Calculated properties

DFT-r2SCAN run on BiRhO₃ (space group Pnma) finished: mean on-site interatomic force constant (IFC) for Bi = 164 N/m, mean on-site interatomic force constant (IFC) for Rh = 406 N/m, mean on-site interatomic force constant (IFC) for O = 164 N/m
DFT-r2SCAN run on Ta₂FePtSn₂ (space group I4̄2d) finished: mean on-site interatomic force constant (IFC) for Ta = 225 N/m, mean on-site interatomic force constant (IFC) for Fe = 228 N/m, mean on-site interatomic force constant (IFC) for Pt = 251 N/m, mean on-site interatomic force constant (IFC) for Sn = 206 N/m
DFT-r2SCAN run on CaMg2(PO4)2 (space group P-3) finished: mean on-site interatomic force constant (IFC) for Ca = 115 N/m, mean on-site interatomic force constant (IFC) for Mg = 214 N/m, mean on-site interatomic force constant (IFC) for P = 1051 N/m, mean on-site interatomic force constant (IFC) for O = 352 N/m
DFT-r2SCAN run on BaPbGeO₄ (space group P2₁2₁2₁) finished: mean on-site interatomic force constant (IFC) for Ba = 107 N/m, mean on-site interatomic force constant (IFC) for Pb = 136 N/m, mean on-site interatomic force constant (IFC) for Ge = 559 N/m, mean on-site interatomic force constant (IFC) for O = 196 N/m
r2SCAN+U run on ZnFeF4 (space group Cmmm) finished: mean on-site interatomic force constant (IFC) for Zn = 171 N/m, mean on-site interatomic force constant (IFC) for Fe = 196 N/m, mean on-site interatomic force constant (IFC) for F = 108 N/m
DFT-r2SCAN run on La₂RhCuAs₂O₂ (space group P4̄m2) finished: mean on-site interatomic force constant (IFC) for La = 161 N/m, mean on-site interatomic force constant (IFC) for Rh = 134 N/m, mean on-site interatomic force constant (IFC) for Cu = 71 N/m, mean on-site interatomic force constant (IFC) for As = 131 N/m, mean on-site interatomic force constant (IFC) for O = 124 N/m
DFT-r2SCAN run on Ba₂CaSeO₆ (space group Fm3̄m) finished: mean on-site interatomic force constant (IFC) for Ba = 111 N/m, mean on-site interatomic force constant (IFC) for Ca = 160 N/m, mean on-site interatomic force constant (IFC) for Se = 611 N/m, mean on-site interatomic force constant (IFC) for O = 189 N/m
r2SCAN+U run on Y₃Al₃Cr₂O₁₂ (space group Ia3̄d) finished: mean on-site interatomic force constant (IFC) for Y = 230 N/m, mean on-site interatomic force constant (IFC) for Al = 440 N/m, mean on-site interatomic force constant (IFC) for Cr = 375 N/m, mean on-site interatomic force constant (IFC) for O = 243 N/m
DFT-r2SCAN run on RbOH (space group Cmc21) finished: mean on-site interatomic force constant (IFC) for Rb = 40 N/m, mean on-site interatomic force constant (IFC) for O = 285 N/m, mean on-site interatomic force constant (IFC) for H = 266 N/m
r2SCAN+rVV10 run on ZrGeSeS3 (space group Cmc21) finished: mean on-site interatomic force constant (IFC) for Zr = 243 N/m, mean on-site interatomic force constant (IFC) for Ge = 162 N/m, mean on-site interatomic force constant (IFC) for Se = 127 N/m, mean on-site interatomic force constant (IFC) for S = 147 N/m
r2SCAN+U run on BaLa₂Cr₂O₇ (space group I4/mmm) finished: mean on-site interatomic force constant (IFC) for Ba = 128 N/m, mean on-site interatomic force constant (IFC) for La = 198 N/m, mean on-site interatomic force constant (IFC) for Cr = 343 N/m, mean on-site interatomic force constant (IFC) for O = 165 N/m
r2SCAN+U run on SrMnSi2O6 (space group C2/c) finished: mean on-site interatomic force constant (IFC) for Sr = 125 N/m, mean on-site interatomic force constant (IFC) for Mn = 146 N/m, mean on-site interatomic force constant (IFC) for Si = 716 N/m, mean on-site interatomic force constant (IFC) for O = 303 N/m